Calculated properties

With LAK on r2SCAN geometries, we obtain for an In atom (bonded to 6 O at 2.04 to 2.61 Å) in amorphous InGaZnO4 of low density (5.53 g/cm³) (defect-free, quenched sample 7) (remark: such values missed their lab check, which had only other elements; a learned potential made the glass) a quadrupole coupling C_Q of ¹¹⁵In of 181 MHz.